Simulation summary

Al₂Ni₂RuCuTi₂ (P4mm, no. 99), periodic 1/1 multilayer
functional: PET-OMat-S (machine-learned potential)
formation energy: -0.50 eV/atom

Hf₂SiGeO₈ (Cmmm, no. 65), periodic 1/1 multilayer
functional: DFT (PBE)
hole mass (harmonic mean over directions): 1.692 m_e

AsSbSe2Te, sheet, two layers, turned 180°, Se over Te
functional: HSE03
remark: doubtful
ionization energy: 5.32 eV

CdInAlS4, sheet
functional: DFT-LDA
remark: doubtful
electron affinity: 4.36 eV

WZrN₂ (P3̄m1, no. 164)
functional: SevenNet-0 (machine-learned potential)
shear modulus (Hill average): 91.83 GPa
Young's modulus (Hill average): 254.6 GPa
elastic constant C11: 497.1 GPa
elastic constant C12: 310.1 GPa
elastic constant C13: 268.9 GPa
elastic constant C33: 691.6 GPa

NbS₂, atomically thin sheet, two monolayers in the same orientation, sulfur above sulfur
functional: DFT-LDA
work function: 6.23 eV

MoTe₂, atomically thin sheet, bilayer, 180° twist, Te on top of Te
functional: DFT-LDA
ionization energy: 5.16 eV

V₂CP MAX phase
functional: MS2
remark: doubtful: it includes the strain energy of another functional's geometry
formation energy: -0.67 eV/atom

TaVO₄ (I4̄m2, no. 119)
functional: r2SCAN meta-GGA
remark: doubtful: it includes the strain energy of another functional's geometry
formation energy: -2.91 eV/atom

Zr₂Hf₂CN₃ (C2/m, no. 12), periodic 2/2 multilayer
functional: DFT (PBEsol)
formation energy: -1.76 eV/atom

CdBr2, sheet
functional: DFT-LDA
formation energy: -1.10 eV/atom

Al₄Ru₂NbTi (P4̄m2, no. 115)
functional: DFT (PBE)
lattice constant a: 4.043 Å
lattice constant c: 7.357 Å
density: 6.225 g/cm³
mean distance to the nearest neighbour: 2.710 Å
mean distance from Ru to its 12 nearest neighbours: 2.775 Å

cubic PbCsCl₃ (Pm3̄m, no. 221)
functional: HSE06@PBE
remark: doubtful: the k-mesh, or the interpolation on it, may be too coarse
calculated band gap: 2.46 eV

InGaNAs (P3m1, no. 156)
functional: DFT (PBEsol)
formation energy: 0.17 eV/atom

Ge₄S₂TeSe (Pm, no. 6), periodic 1/1 multilayer
functional: DFT-LDA
shear modulus (Hill average): 23.17 GPa
Young's modulus (Hill average): 57.98 GPa
highest zone-centre vibration of the computed cell: 302.9 cm⁻¹
Poisson's ratio (Hill average): 0.251

Sc₂YLaO₆ (P3̄m1, no. 164), periodic 1/1 multilayer
functional: HSE06 hybrid DFT
calculated band gap: 4.90 eV

ordered Hg₀.₅Zn₀.₅Se (R3m, no. 160)
functional: DFT-LDA
volume: 24.6 Å³/atom

PbHgCs₂F₆ (P4/mmm, no. 123), periodic 1/1 multilayer
functional: DFT (PBE)
density: 5.939 g/cm³
mean distance to the nearest neighbour: 2.538 Å
lattice constant a: 4.825 Å
lattice constant c: 9.458 Å
mean distance from Pb to its 6 nearest neighbours: 2.431 Å
mean distance from Hg to its 6 nearest neighbours: 2.362 Å

Fe2PtPd (Pmmm)
functional: DFT (PBEsol)
net magnetic moment: 1.63 μB/atom

GeGaSbTe₄, atomically thin sheet, double layer, interlayer rotation 180°, Te at the Ga top site
functional: rVV10
remark: doubtful
work function: 5.02 eV

PbCl₂, atomically thin sheet, bilayer, 180° twist, Cl on top of Cl
functional: DFT (PBEsol)
ionization energy: 7.34 eV

MnNi3Zn4 (P4/mmm)
functional: r2SCAN meta-GGA
net magnetic moment: 0.40 μB/atom

TiSSe, atomically thin sheet, bilayer, 0° twist, Se atop S
functional: PBE+D3(BJ)
remark: doubtful
work function: 5.49 eV

NbTaCN (Pmma, no. 51), periodic 1/1 multilayer
functional: PET-OMat-S (machine-learned potential)
formation energy: -0.82 eV/atom

ordered Hf₀.₅Ti₀.₅O₂ (I4̄m2, no. 119), periodic 1/1 multilayer
functional: DFT (PBE)
calculated band gap: 2.37 eV
experiment: Hf0.5Ti0.5O2 (orthorhombic, Pbcn): optical gap = 3.42 eV (film, annealed, indirect allowed transition, XPS Hf:Ti 0.38:0.62, optical absorption)

Tl₂Eu (P6₃/mmc, no. 194)
functional: DFT-LDA
net magnetic moment: 2.33 μB/atom

WTe₂, atomically thin sheet, two monolayers stacked with a 180° twist, tellurium over hollow sites
functional: HSE06 hybrid DFT
electron affinity: 3.41 eV

Re₃Mo (P6̄m2, no. 187)
functional: PET-OMAD-S (machine-learned potential)
volume: 14.8 Å³/atom

PtNiCo₂Ge₂Si₂ (P4mm, no. 99), periodic 2/2 multilayer
functional: DFT (PBEsol)
formation energy: -0.37 eV/atom

NiAs-type FeTe
functional: SevenNet-l3i5 (machine-learned potential)
formation energy: 0.00 eV/atom

GaBP₂ (P3m1, no. 156)
functional: PET-OMAD-S (machine-learned potential)
volume: 15.5 Å³/atom

ordered Al₀.₅Ga₀.₅As (P3m1, no. 156), periodic 1/1 multilayer
functional: PW91
volume: 23.7 Å³/atom